Computed values

Nb-W compound Nb3W (Cmmm)
functional: r²SCAN
energy of formation: -0.01 eV per atom